First-principles data

1. ordered Hf$_{0.5}$Zr$_{0.5}$O$_{2}$ (space group No. 4), $\mathrm{Ta_{Zr}}$, an ordered alloy: DD-RSH-CAM (remark: this method missed its lab check) maximum stable charge state, q$_{max}$ 1 e, q$_{min}$ (lowest stable charge state) -1 e
2. WO$_{3}$ (space group No. 14), $\mathrm{Mo_{W}}$: DD-RSH-CAM (remark: the carriers may be the host's own; a charge may not be stable; a further charge may be stable) maximum stable charge state, q$_{max}$ 2 e
3. GaAs, $\mathrm{F_{As}}$: DD-RSH-CAM (remark: a further charge may be stable) maximum stable charge state, q$_{max}$ 2 e, q$_{min}$ (lowest stable charge state) 0.00 e
4. free-standing SnO monolayer with an Au adatom: HSE06 hybrid DFT highest thermodynamically stable charge state 1 e, q$_{min}$ (stable charge states) -1 e
5. Al$_{7}$BN$_{8}$ (space group No. 8), $\mathrm{Mg_{i}}$, an ordered alloy: DD-RSH-CAM (remark: a lower state may be missing; the carriers may be the host's own; a further charge may be stable; this method missed its lab check) maximum stable charge state, q$_{max}$ 2 e
6. monoclinic Ga$_{2}$O$_{3}$, $\mathrm{Na_{Ga}}$, on the 4i site with 6 O neighbours at a mean 1.99 Å: DD-RSH-CAM maximum stable charge state, q$_{max}$ 4 e, q$_{min}$ (lowest stable charge state) -2 e
7. Cu2O (space group Pn-3m), Mo on Cu's site: r²SCAN with HSE06 band edges (remark: a charge may not be stable) maximum stable charge state, q$_{max}$ 2 e
8. zinc-blende InSb (space group F-43m), Ge on Sb's site: DD-RSH-CAM (remark: this method missed its lab check) maximum stable charge state, q$_{max}$ 0.00 e, q$_{min}$ (lowest stable charge state) -1 e
9. InAl7N8 (space group Cm), interstitial H, an ordered alloy: DD-RSH-CAM (remark: a lower state may be missing; this method missed its lab check) maximum stable charge state, q$_{max}$ 1 e, q$_{min}$ (lowest stable charge state) -1 e
10. aluminum atom replacing tungsten in a free-standing 2H-WSe$_{2}$ monolayer: dielectric-dependent range-separated hybrid r²SCAN highest thermodynamically stable charge state 1 e, q$_{min}$ (stable charge states) -2 e
11. alpha-quartz GeO2 (space group P3121), interstitial B: DD-RSH-CAM (remark: a lower state may be missing; this method missed its lab check) maximum stable charge state, q$_{max}$ 3 e, q$_{min}$ (lowest stable charge state) -1 e
12. ordered Ga$_{0.125}$Al$_{0.875}$N (space group No. 8), $\mathrm{Ru_{i}}$, an ordered alloy: HSE06 hybrid DFT (remark: a lower state may be missing; this method missed its lab check) maximum stable charge state, q$_{max}$ 3 e, q$_{min}$ (lowest stable charge state) -2 e
13. Ta$_{3}$N$_{5}$ (space group No. 63), $\mathrm{As_{i}}$: DD-RSH-CAM (remark: a lower state may be missing; a further charge may be stable; this method missed its lab check) maximum stable charge state, q$_{max}$ 3 e
14. MgO, $\mathrm{H_{i}}$: HSE06 hybrid DFT maximum stable charge state, q$_{max}$ 1 e, q$_{min}$ (lowest stable charge state) -1 e
15. ordered In$_{0.75}$Al$_{0.25}$As (space group No. 215), $\mathrm{Si_{As}}$, an ordered alloy: r²SCAN+rVV10 with HSE06 band edges (remark: this method missed its lab check) maximum stable charge state, q$_{max}$ 0.00 e, q$_{min}$ (lowest stable charge state) -1 e
16. 4H-SiC (space group No. 186), $\mathrm{K_{Si}}$, on the 2a site with 4 C neighbours at a mean 1.88 Å: r²SCAN with HSE06 band edges maximum stable charge state, q$_{max}$ 1 e, q$_{min}$ (lowest stable charge state) -3 e
17. rutile TiO2 (space group P42/mnm), interstitial Cl: DD-RSH-CAM (remark: a lower state may be missing; the guest may have taken a host atom's site; this method missed its lab check) maximum stable charge state, q$_{max}$ 1 e, q$_{min}$ (lowest stable charge state) -1 e
18. YAl$_{3}$N$_{4}$ (space group No. 8), $\mathrm{C_{Y}}$, an ordered alloy: r²SCAN with HSE06 band edges (remark: a further charge may be stable; this method missed its lab check) maximum stable charge state, q$_{max}$ 1 e, q$_{min}$ (lowest stable charge state) -1 e
19. YAG (Y3Al5O12) (space group Ia-3d), Ti on Al's site, on the 16a site with 6 O neighbours at a mean 1.92 Å: HSE06 hybrid DFT (remark: this method missed its lab check) maximum stable charge state, q$_{max}$ 1 e
20. B$_{4}$C (space group No. 8), $\mathrm{Ti_{i}}$: HSE06 hybrid DFT (remark: a lower state may be missing; a charge may not be stable; this method missed its lab check) maximum stable charge state, q$_{max}$ 4 e
21. quartz (SiO$_{2}$) (space group No. 154), $\mathrm{Cu_{i}}$: HSE06 hybrid DFT (remark: a lower state may be missing; this method missed its lab check) maximum stable charge state, q$_{max}$ 2 e, q$_{min}$ (lowest stable charge state) -1 e
22. inverse spinel Zn$_{2}$SnO$_{4}$ (space group No. 91), $\mathrm{Gd_{Zn}}$, on the 4c site with 4 O neighbours at a mean 1.99 Å: HSE06 hybrid DFT (remark: a further charge may be stable; this method missed its lab check) maximum stable charge state, q$_{max}$ 1 e, q$_{min}$ (lowest stable charge state) 0.00 e
23. 2H-MoS$_{2}$, $\mathrm{Er_{Mo}}$: HSE06 hybrid DFT (remark: not checked against measurements) maximum stable charge state, q$_{max}$ 0.00 e, q$_{min}$ (lowest stable charge state) -2 e
24. rhombohedral BaTiO$_{3}$ (space group No. 160), $\mathrm{Al_{Ti}}$: DD-RSH-CAM (remark: this method missed its lab check) maximum stable charge state, q$_{max}$ 1 e, q$_{min}$ (lowest stable charge state) -1 e
25. 2H-WS$_{2}$, $\mathrm{Ba_{W}}$: DD-RSH-CAM (remark: a further charge may be stable) maximum stable charge state, q$_{max}$ 0.00 e
26. wurtzite CdSe (space group No. 186), $\mathrm{Al_{Cd}}$: HSE06 hybrid DFT (remark: this method missed its lab check) maximum stable charge state, q$_{max}$ 1 e, q$_{min}$ (lowest stable charge state) 0.00 e
27. cubic SrTiO$_{3}$, $\mathrm{B_{i}}$: DD-RSH-CAM (remark: a lower state may be missing; this method missed its lab check) maximum stable charge state, q$_{max}$ 3 e, q$_{min}$ (lowest stable charge state) 0.00 e
28. Dy$_{2}$O$_{3}$ (space group No. 206), $\mathrm{C_{O}}$: r²SCAN with HSE06 band edges (remark: a further charge may be stable) maximum stable charge state, q$_{max}$ 4 e, q$_{min}$ (lowest stable charge state) -2 e
29. GaP, $\mathrm{Si_{P}}$: DD-RSH-CAM (remark: a further charge may be stable; this method missed its lab check) maximum stable charge state, q$_{max}$ 0.00 e, q$_{min}$ (lowest stable charge state) -1 e
30. α-Al$_{2}$O$_{3}$, $\mathrm{Si_{i}}$: r²SCAN with HSE06 band edges (remark: a lower state may be missing) maximum stable charge state, q$_{max}$ 4 e
31. ZnInGaO$_{4}$ (space group No. 160), $\mathrm{Ba_{Zn}}$: r²SCAN with HSE06 band edges maximum stable charge state, q$_{max}$ 1 e, q$_{min}$ (lowest stable charge state) 0.00 e
32. ordered Mg$_{0.125}$Zn$_{0.875}$Se (space group No. 216), $\mathrm{La_{Mg}}$, an ordered alloy: DD-RSH-CAM (remark: this method missed its lab check) maximum stable charge state, q$_{max}$ 1 e, q$_{min}$ (lowest stable charge state) 0.00 e